Simulation summary

| Formula | Space group | System | Method | Remark | Result |
|---|---|---|---|---|---|
| tetragonal tin(IV) fluoride | #109 | - | HSE06 | - | theoretical band gap 5.40 eV |
| Al4CO4 | Cmc21 | - | r2SCAN+D3(BJ)-ATM | without LO-TO splitting | top optical phonon 925 cm⁻¹ |
| cubic Co3 Se4 V1 | #215 | - | HSE06 | - | lowest optical phonon at the zone centre (negative if imaginary) -83.70 cm⁻¹ |
| tetragonal Fe1 Ir1 Si2 | #123 | - | PBEsol | - | elastic Debye temperature 433.5 K |
| ZnHfO3 | R3c | +1.5% uniaxial strain along [1-100], other dimensions held | PBEsol | - | lowest optical phonon at the zone centre (negative if imaginary) 67.84 cm⁻¹; mean electronic relative permittivity 4.853; long-wavelength refractive index (mean over directions) 2.203 |
| monoclinic Ge1 O6 Pd2 | #12 | - | HSE06 | - | theoretical smallest direct gap 3.202 eV |
| orthorhombic Mn1 Pt4 Ta2 V1 | #65 | - | PBEsol+SOC | doubtful: it includes the strain energy of another functional's geometry | energy of mixing from TaMnPt2 and TaVPt2 in the I4/mmm structure 12.64 meV/atom |
| CaHfN2 | P4/nmm | - | HSE06 | - | theoretical smallest direct gap 2.893 eV; hole mass (harmonic mean over directions) 0.618 m_e; shear modulus (Hill average) 36.11 GPa; Young's modulus (Hill average) 98.99 GPa; elastic constant C11 151.1 GPa; elastic constant C12 137.3 GPa |
| Pd2Au8InSn | P-1 | - | HSEsol | - | theoretical band gap 0.00 eV |
| trigonal Li1 Te2 Y1 | #156 | - | PET-OMat-S (machine-learned potential) | without LO-TO splitting | top optical phonon 309 cm⁻¹ |
| hexagonal Ga3 Ge2 Mg3 Pt1 | #189 | - | r2SCAN+rVV10 | - | volume 17.4 Å³ per atom |
| rhombohedral Cd1 S4 Zn3 | #160 | at 3 GPa | Stillinger-Weber (force field) | - | volume 20.2 Å³ per atom |